Simulation summary

Formula & Symmetry & Method & Result \\
\hline
Mn$_{5}$Sc$_{2}$ & P1 & DFT-r2SCAN & largest local moment 3.82 μB; magnetization 0.00 T; absolute value of the spin polarization at E$_{F}$ 0.00 %; E(lowest non-FM order) − E(FM) -198 meV per magnetic atom \\
C$_{4}$CrFeSc$_{2}$ & P-6m2 & DFT-r2SCAN & total magnetic moment per atom 0.00 Bohr magnetons per atom \\